Calculated properties

Ga₂Au₂MgSr (P3̄m1) was studied in r2SCAN+SOC, where its formation energy per atom equals -0.66 eV per atom.
Within HSE06, Au₆Sb₃Te₂Se (Cm) (remark: doubtful: it includes the strain energy of another functional's geometry) is found to have a formation energy per atom of 0.02 eV per atom.